Simulation summary

According to GGA-PBE, SrPb in Cmcm, No. 63 has an E$_{form}$ of -0.55 eV/atom.
At the GGA-PBEsol level, Tl2Te5 in I4/m shows a shear modulus (VRH average) of 10.92 GPa, an isotropic Young's modulus in the Voigt–Reuss–Hill (VRH) scheme of 27.46 GPa, a C$_{11}$ of 38.18 GPa, a C$_{12}$ of 5.63 GPa, a C$_{13}$ of 9.81 GPa and a C$_{33}$ of 44.21 GPa.
According to rev-vdW-DF2, SnMoSe3Te in P3m1 has a density of states within about 0.2 eV of the Fermi energy of 0.289 states/eV per atom.
According to SevenNet-l3i5 (machine-learned potential), WMoCuAl$_{5}$ in P4/mmm, No. 123 (-3% (110) biaxial strain) has a cell volume per atom of 14.3 A^3/atom.
At the PET-MAD-S 1.6 (machine-learned potential) level, W2CoPtP2 in Pmn21 shows a cell volume per atom of 13.3 A^3/atom.
At the GGA-PBE level, Li$_{2}$TaNbO$_{6}$ in R3, No. 146 (50% unlike-species pairs, R3 ordering) (remark: doubtful: it includes the strain energy of another functional's geometry) shows a configurational energy relative to the ordered R3 structure containing 70% unlike pairs of 99.00 meV/atom.
At the HSEsol level, VNbS4 in P-6m2 (-2.4% biaxial strain in the (0001) plane) shows a largest local spin magnetic moment μ$_{spin}$ of 1.056 μ_B.
At the GGA-PBEsol level, KAs$_{4}$O$_{6}$I in P6/mmm, No. 191 (biaxially strained by +1.5% in the (0001) plane, cell otherwise fixed) shows a hole effective mass m$_{h}$* harmonically averaged over directions of 0.899 mₑ, a strain energy of 4.641 meV/atom and a mean biaxial stress (tension positive) of 2.736 GPa.
At the GGA-PBEsol level, CdHgSSe in R3m, No. 160 (-4.5% (0001) biaxial strain) shows a strain energy of 32.04 meV/atom and a mean biaxial stress (tension positive) of -4.151 GPa.
At the GGA-PBE level, a sheet of WRe2S6 shows a vacuum work function of 4.15 eV.
In the lab, HfO2 (phase not stated) at ambient pressure shows a static permittivity of 21 (approximate value). At the GGA-PBE level, HfO$_{2}$ in P4$_{2}$/nmc, No. 137 (pressure: 2.5 GPa) (remark: doubtful) shows a static dielectric constant of 101.8.
At the HSE level, Pb$_{2}$SnTiO$_{6}$ in P4/mmm, No. 123 shows a calculated E$_{g}$ of 3.04 eV.
According to GGA-PBEsol, trigonal Te (-2.25% axial strain along [11$\bar{2}$0] at fixed cross-section) has a mean nearest-neighbour (NN) spacing of 2.913 Å, a minimum first-shell distance around Te of 2.911 Å and a maximum distance from Te to its first-shell neighbors of 2.917 Å.
At the PET-OMat-S (machine-learned potential) level, GdV$_{2}$Ge$_{2}$ in I4/mmm, No. 139 shows a shear modulus (VRH average) of 48.56 GPa, an isotropic Young's modulus in the Voigt–Reuss–Hill (VRH) scheme of 127.3 GPa, a C$_{11}$ of 133.3 GPa, a C$_{12}$ of 113.2 GPa, a C$_{13}$ of 76.32 GPa and a C$_{33}$ of 219.0 GPa.
According to GGA-PBE, Sn$_{3}$N$_{4}$ in P31c, No. 159 (remark: doubtful: it includes the strain energy of another functional's geometry) has an E$_{form}$ of 0.33 eV/atom.
According to LDA, ZrVN$_{2}$ in R$\bar{3}$m, No. 166 (with the lattice vectors of ZrTiN$_{2}$) has a density of states within about 0.2 eV of the Fermi energy of 0.513 states/eV per atom and an avg. Fermi velocity v$_{F}$ of 4.495 10⁵ m/s.